Q: What does ωB97X-D3(BJ) give for gaseous [CuBr]2 (name: copper monobromide dimer)?
A: The zero-point energy correction is 0.065 eV.

Task: estimate the ωB97M-V/C-PCM//B3LYP-D4 result for the aqueous cleavage of the Si-F bond of Si(OSiH3)3-F (a cluster model of fluorinated SiO2) by NH3 (explicit solvation by 3 further H2O, 1 mol dm⁻³ etchant, by an associative mechanism) (remark: this method missed its lab check).
Answer: complexation free energy at 25 °C (reactant complex minus separated reactants) 34.3 kJ/mol, ΔG of TS1 for Si-N bond formation at 25 °C with respect to the separate reactants 59.4 kJ/mol, Gibbs free energy of the intermediate (adduct) relative to the separated reactants at 25 °C 34.5 kJ/mol, Gibbs energy at 25 °C of the second transition state, where the silicon–fluorine bond breaks, referenced to infinitely separated reactants 99.5 kJ/mol and ΔG of the product complex vs. separated reactants (25 °C) 68.8 kJ/mol

Task: estimate the r2SCAN+rVV10 result for a short-circuited Ag(001)/PbTiO3(001)/Ag(001) capacitor with a tetragonal P4mm film (17 cation planes thick, ending in TiO2, fcc Ag strained to fit the film, abrupt single-domain model) (remark: not checked against measurements; the electrode is strained by up to 5.0%).
Answer: out-of-plane strain at the film centre with respect to bulk constrained to the same in-plane lattice -3.2 %

Q: What does rev-vdW-DF2//r2SCAN+rVV10 give for the reaction Ga (adatom) + In (top layer) → Ga (top layer) + In (adatom) (incorporation of an adatom) on clean (11-20)-oriented InN surface (1.40 nm² supercell) (remark: not checked against measurements; includes a rearrangement of the surface)?
A: The incorporation energy, with negative values meaning that incorporation is favored is -1.14 eV.

Q: What does PBEsol give for tetragonal (P42/nmc) ZrO2 with Gd on 6.25% of the cation sites, Sc on 6.25% of the cation sites and compensating vacancies on 3.12% of the O sites (stress-free, one quasi-random Zr28Gd2Sc2O62 cell) (remark: not checked against measurements)?
A: The ε∞ (mean) is 5.46.

Task: estimate the r2SCAN on r2SCAN+rVV10 geometries result for an Al atom (bonded to 2 C, and to 3 Ru of the surface) of intact adsorbed AlHMe2 on bare (0001)-oriented ruthenium surface (coverage = 0.99/nm2) (remark: at best metastable, as a reacted form is lower).
Answer: Al Bader charge (ground state) 2.20 e, final-state partial charge on Al from Bader analysis, including the charge of the core hole 1.60 e and adsorbate Bader electron gain in the core-hole state (overstates charge transfer) 1.33

Task: estimate the PBEsol result for an oxygen-for-phosphorus substitution in cubic BP (defect charge of +1).
Answer: interatomic separation r(O-B) for the 3 B atoms closest to O 1.65 Å, longitudinal force constant ΦL(O–B) for the 3 B atoms nearest to O 1.7 eV/Å², 4th shortest O–B interatomic distance 2.64 Å and spring constant along the line from oxygen to the 4th closest boron atom -1.8 eV/Å²

Task: estimate the harmonic transition-state theory on optB88-vdW//rev-vdW-DF2 result for the reaction Ir(cyclo[CCHCHCHCH])* → Ir* + cyclo[CCHCHCHCH]* on Ir(211) (remark: the same calculation in rev-vdW-DF2 missed its lab check on barriers).
Answer: log10 of the rate constant of the forward reaction in s⁻¹ at 200 °C -0.9, log10 of the rate constant of the forward reaction in s⁻¹ at 300 °C 1.6, log10 of the rate constant of the forward reaction in s⁻¹ at 400 °C 3.4 and 300 °C reverse rate constant per site at unit coverages, log10(k/s⁻¹) 4.2

Q: What does LAK on r2SCAN geometries give for an O atom (bonded to 2 In and 1 Zn at 1.89 to 2.06 Å) in reduced-density amorphous InGaZnO4 (ρ = 5.24 g cm⁻³) (quenched, defect-free, sample ID 3) (remark: such values missed their lab check; a learned potential made the glass)?
A: The electric quadrupole coupling constant C_Q of the O-17 nucleus is 3.62 MHz.

Task: estimate the PBE0-D3(BJ)//ωB97X-D3(BJ) result for the gas-phase dissociation CHBr2 → CHBr + Br (remark: not checked against measurements; a ground state's spin is unsure).
Answer: energy required to break the bond at T = 0 K 3.28 eV

Task: estimate the PBEsol result for polar orthorhombic (Pca21) Hf0.5Zr0.5O2 with Eu on 18.8% of the cation sites and compensating vacancies on 4.69% of the O sites (stress-free, one quasi-random Hf13Zr13Eu6O61 cell) (remark: the polar phase is strongly distorted; a more distorted form of the stress-free polar phase is lower).
Answer: mean static relative permittivity at constant strain 27.0, εaa(0) at fixed strain, a being the long axis 22.5, static relative permittivity εr along the b axis at constant strain 26.2 and static dielectric constant parallel to the polarization axis c at constant strain 32.3

Q: What does DD-PBE0 on HSE06 geometries give for antisite nitrogen on the silicon sublattice in beta-Si3N4 (charge 0, spin 1/2, about C1 symmetry, nucleus: Si with 4 N at 1.72 to 1.79 Å, 2.76 Å from the atom with the most spin) (remark: the isotropic part lacks core polarization)?
A: The isotropic hyperfine constant a(²⁹Si) is -4.45 MHz and the silicon-29 dipolar hyperfine coupling constant (A∥ − A_iso)/2 is -1.51 MHz.

Q: What does optB88-vdW//rev-vdW-DF2 give for conversion of surface-bound cyclo[C(O)CH2CHCHCHCHCHCH] to cyclo[C(O)CHCHCHCHCHCHCH] by O adatoms, with OH* as co-product, on Cu(111) (remark: the same calculation in rev-vdW-DF2 missed its lab check)?
A: The activation barrier with respect to the separately adsorbed reactants is 0.71 eV.

Task: estimate the scalar-relativistic Hartree-Fock result for an isolated neutral Sb–Sb atom pair (zero of energy at infinitely separated atoms, lowest electronic state obtained) (remark: not checked against measurements).
Answer: E_int at R = 1.4 Å 57.81 eV, E_int at R = 1.5 Å 39.10 eV, E_int at R = 1.6 Å 26.35 eV, E_int at R = 1.8 Å 11.36 eV, E_int at R = 2 Å 4.228 eV and E_int at R = 2.2 Å 1.134 eV

Task: estimate the r2SCAN on HSE06 geometries result for a defect pair of a boron-for-silicon substitution and a boron-for-silicon substitution in quartz (SiO2) (P3_221) (charge -1, spin 1/2, about C1 symmetry, nucleus: B with 4 O at 1.43 to 1.59 Å, part of the defect, 1.59 Å from the atom with the most spin) (remark: in a test radical the isotropic part was over 25% off the all-electron value).
Answer: ¹¹B Fermi contact term A_iso -17.5 MHz and ¹¹B anisotropic hyperfine constant b (A∥ = a + 2b) 2.89 MHz

Task: estimate the transition-state theory on HSE06-D3(BJ)//r2SCAN+rVV10 result for the reaction Si2H6(g) + H* → Si2H5* + H2(g) (exchange with a surface group; the molecule's Si atom gives one of its own H atoms to the leaving group, and takes the surface's) at a surface Ge atom on H/Ge(111) (1.25 nm² supercell) (remark: not checked against measurements).
Answer: log10 of the gas-surface reaction rate in s⁻¹ per free site at a reactant gas pressure of 1 Torr and 300 °C -11.7, log10 of the gas-surface reaction rate in s⁻¹ per free site at a reactant gas pressure of 1 Torr and 400 °C -9.3, log10 of the gas-surface reaction rate in s⁻¹ per free site at a reactant gas pressure of 1 Torr and 500 °C -7.5, log10 of the surface reaction rate constant in s⁻¹, starting from the adsorbed state, at 300 °C -4.7, log10 of the surface reaction rate constant in s⁻¹, starting from the adsorbed state, at 400 °C -2.0 and log10 of the surface reaction rate constant in s⁻¹, starting from the adsorbed state, at 500 °C 0.0